Computed values

* Mg<sub>2</sub>Ni(SeO<sub>3</sub>)<sub>2</sub>Cl<sub>2</sub> in #12: r2SCAN+U nearest-neighbour Se–O distance 1.69 Å, nearest-neighbour Ni–O distance 2.02 Å, nearest-neighbour Mg–O distance 2.05 Å, nearest-neighbour Mg–Cl distance 2.47 Å
* ScCu<sub>6</sub>Al<sub>6</sub> in #71: r2SCAN wavelength of the reflectance dip 420 nm, reflectance at the dip 54 %
* RhPd<sub>4</sub>Pt<sub>3</sub> in #25: r2SCAN ΔH<sub>f</sub> -0.01 eV/atom
* Ti<sub>2</sub>NbSn in #40: r2SCAN Nb atomic magnetic moment μ(Nb) -0.03 Bohr magnetons
* ordered LaAu<sub>2</sub>Sn<sub>1.5</sub>Ge<sub>0.5</sub> in #115: r2SCAN average QTAIM atomic volume of La 24.2 Å3, average QTAIM atomic volume of Au 25.8 Å3, average QTAIM atomic volume of Sn 21.9 Å3, average QTAIM atomic volume of Ge 20.0 Å3
* HgH<sub>2</sub>S in #12: r2SCAN+rVV10 average QTAIM atomic volume of Hg 32.6 Å3, average QTAIM atomic volume of H 6.5 Å3, average QTAIM atomic volume of S 28.3 Å3
* NaBC4O8 in Cmcm: r2SCAN Bader partial charge averaged over Na sites 0.92 e, Bader partial charge averaged over B sites 2.42 e, Bader partial charge averaged over C sites 1.75 e, Bader partial charge averaged over O sites -1.29 e
* K<sub>2</sub>BiInS<sub>4</sub> in #10: r2SCAN+rVV10 m<sub>e</sub>* along b 0.26 m₀, m<sub>e</sub>* (4° from [100]) 0.34 m₀, m<sub>e</sub>* at 4° from the ab-plane normal 0.40 m₀